Calculations on ordered Si0.5Ge0.5 [P4_322] with rMS-RPBEl yield a calculated band gap E_g of 0.7 eV. In the lab, Si0.5Ge0.5 (alloy, amorphous) shows an optical gap of 1.43 eV (film, hydrogenated a-Si,Ge:H, about 50 at.% Ge, magnetron sputtered, Tauc plot).